Simulation summary

Crystal & Space group & Case & Theory & Remark & Average Be–P bond length (3 bonds of the defect Be, 64-site supercell, single k-point) [Å] & ⟨d(P–P)⟩ over 4 P neighbors of the defect P (64-site cell, single k-point) [Å] \\
\hline
zinc-blende InP & F-43m & Be on In's site next to P on In's site, charge +1, Cs symmetry & PBEsol at r²SCAN's lattice & further local modes may be missing; the cell may be too small & 2.241 & 2.282 \\